First-principles data

the RPA on formation and cohesion (on r2SCAN's orbitals) predicts that beta-tellurium trioxide has a formation energy in the random phase approximation of -0.97 eV atom⁻¹ and a RPA atomization energy per atom of 3.37 eV atom⁻¹. Experiment gives TeO3 (R-3c) a formation enthalpy of -348 kJ/mol (298 K).

the RPA on formation and cohesion (on r2SCAN's orbitals) predicts that quartz (silica) (space group P3₂21, no. 154) has a formation energy in the random phase approximation of -3.06 eV atom⁻¹ and a RPA atomization energy per atom of 6.18 eV atom⁻¹. In experiments on it, the formation enthalpy is -909.11 kJ/mol (chalcedony, 298.15 K) and the cohesive energy is 6.3861 eV per atom (α-quartz, 0 K).

the RPA on formation and cohesion (on r2SCAN's orbitals) gives B2 VRu (space group Pm3̄m, no. 221) a formation energy in the random phase approximation of -0.27 eV atom⁻¹.

the RPA on formation and cohesion (on r2SCAN's orbitals) predicts that rhombohedral ordered BaTe₀.₂S₀.₈ (space group R3̄m, no. 166) has a formation energy in the random phase approximation of -2.35 eV atom⁻¹ and a RPA atomization energy per atom of 4.56 eV atom⁻¹.

the RPA on formation and cohesion (on r2SCAN's orbitals) predicts that orthorhombic La₃Ga₂P (space group Cmmm, no. 65) has a formation energy in the random phase approximation of -0.93 eV atom⁻¹.